{"compound": "orthorhombic Ba5P4", "space_group": "Pnma", "method": "r2SCAN+rVV10", "elastic stiffness constant C11 [GPa]": 74.8, "elastic stiffness constant C12 [GPa]": 18.9, "elastic stiffness constant C13 [GPa]": 21.5, "elastic stiffness constant C22 [GPa]": 65.7, "elastic stiffness constant C23 [GPa]": 20.2, "elastic stiffness constant C33 [GPa]": 71.5}
{"compound": "trigonal WMo3Te4Se4", "space_group": "P3m1", "method": "r2SCAN+rVV10", "elastic stiffness constant C11 [GPa]": 161, "elastic stiffness constant C12 [GPa]": 37.0, "elastic stiffness constant C13 [GPa]": 11.4, "elastic stiffness constant C33 [GPa]": 46.4, "elastic stiffness constant C44 [GPa]": 16.8, "elastic stiffness constant C14 [GPa]": 0.0}
{"compound": "RbK3Na2As2", "space_group": "P3m1", "method": "r2SCAN+rVV10", "elastic stiffness constant C11 [GPa]": 37.3, "elastic stiffness constant C12 [GPa]": 11.4, "elastic stiffness constant C13 [GPa]": 8.9, "elastic stiffness constant C33 [GPa]": 29.8, "elastic stiffness constant C44 [GPa]": 9.6, "elastic stiffness constant C14 [GPa]": 0.2}
{"compound": "C5H3AgO3", "space_group": "P21/c", "method": "r2SCAN+rVV10", "elastic stiffness constant C46 [GPa]": -5.4}
{"compound": "trigonal SrMn(PO4)2", "space_group": "P-3", "method": "r2SCAN+U", "elastic stiffness constant C15 [GPa]": 0.1}
{"compound": "PdAu2Zn4", "space_group": "Cmmm", "method": "r2SCAN", "elastic stiffness constant C44 [GPa]": 22.8, "elastic stiffness constant C55 [GPa]": 44.6, "elastic stiffness constant C66 [GPa]": 55.5}
{"compound": "triclinic Cr2XeF10", "space_group": "P-1", "method": "r2SCAN+U+rVV10", "elastic stiffness constant C44 [GPa]": 14.3, "elastic stiffness constant C55 [GPa]": 13.9, "elastic stiffness constant C66 [GPa]": 8.6, "elastic stiffness constant C14 [GPa]": -3.7, "elastic stiffness constant C15 [GPa]": 3.0, "elastic stiffness constant C16 [GPa]": 0.5}
{"compound": "monoclinic GeSb3Te6", "space_group": "P21/m", "method": "r2SCAN+rVV10", "remark": "elastically unstable", "elastic stiffness constant C46 [GPa]": 5.0}